Simulation summary

Formula, Symmetry, Case, Theory, Remark, Energy of substitution [eV]
Y2RuNi, P4/mmm, "Ca substituting for Y, 1 in 16", r2SCAN+rVV10+SOC, -, 1.19
UCo3, C2/m, "Rh substituting for Co (site 1 of 3), 1 in 27", PBEsol, -, 0.02
Ag2 S6 Te1 V3, "P-62m, no. 189", "Zn_Ag, 1/6 substitution", OFR2, doubtful: it includes the strain energy of another functional's geometry, -0.20
In1 Mg2 Pd9, "P4/mmm, no. 123", "Ag_In, 1/4 substitution", HSE06, -, 2.02
Ba1 Na1 O7 Sc1 Si2, "P2_1/m, no. 11", "H_O (site 1 of 5), 1/14 substitution", r2SCAN, -, 7.04
Ag2CuAl, P4mm, "Zn substituting for Al, 1 in 8", r2SCAN, -, 0.21
Ni4 Ru1 Si10, "C2/m, no. 12", "Pd_Ni (site 2 of 2), 1/12 substitution", r2SCAN, -, 0.67
fluorite-type cobalt disilicide, -, "W_Si, 1/16 substitution", rev-vdW-DF2, doubtful: it includes the strain energy of another functional's geometry, 0.70
Ca4LaY3Te8, R-3m, "Se substituting for Te (next to 3 Ca, 1 La and 2 Y), 1 in 16", LDA, doubtful: it includes the strain energy of another functional's geometry, -0.70
Ag2Bi2O2SSe, P4mm, "P substituting for S, 1 in 4", rVV10, -, 1.79
C6 Hf4 Nb1 Ti1, "P3m1, no. 156", "W_Hf (site 1 of 4), 1/16 substitution", LDA, doubtful: it includes the strain energy of another functional's geometry, 1.54
Li7 O6 Ta1, "R3, no. 146", "S_O (6-fold site), 1/24 substitution", HSE06, -, 3.21
Al6 Y1, "P4/nbm, no. 125", "Zr_Y, 1/4 substitution", WC, doubtful: it includes the strain energy of another functional's geometry, 0.82
As1 Ga1 In5 P5, "P3m1, no. 156", "Ge_P (site 4 of 5), 1/20 substitution", MACE-MPA-0 (machine-learned potential), -, 0.86
Cd2 Te3 Zn1, "P1, no. 1", "Al_Zn (site 2 of 2), 1/4 substitution", LDA, doubtful: it includes the strain energy of another functional's geometry, 0.81
Ga2 In6 Sr1, "P4/mmm, no. 123", "Zn_Ga, 1/8 substitution", PBEsol, -, 0.08
H4 La2 Po1, "R-3m, no. 166", "Bi_Po, 1/4 substitution", r2SCAN+D4, doubtful: it includes the strain energy of another functional's geometry, 1.82
La3Ru2Sn7, P2/m, "In substituting for Sn (site 3 of 4), 1 in 14", r2SCAN, -, 0.21
As1 Ba1 Cu1, "P2_13, no. 198", "K_Ba, 1/16 substitution", LDA, doubtful: it includes the strain energy of another functional's geometry, 1.52
P2 Ti1 W1, "P-3m1, no. 164", "Zr_W, 1/9 substitution", r2SCAN+SOC, -, -1.62
Hf4 O1, "Pm-3m, no. 221", "Zr_Hf (14-fold site), 1/32 substitution", optB88-vdW, doubtful: it includes the strain energy of another functional's geometry, -0.05
Ge7 V10, "P-31m, no. 162", "Sb_Ge (12-fold site), 1/14 substitution", MS0, doubtful: it includes the strain energy of another functional's geometry, 1.19
ordered In0.125Ga0.375Al0.5As, "Cm, no. 8", "Ge_As (site 5 of 8), 1/24 substitution", r2SCAN, doubtful, 2.04
monoclinic zinc tungsten oxide, -, "Te_Zn, 1/4 substitution", PBEsol, -, 4.42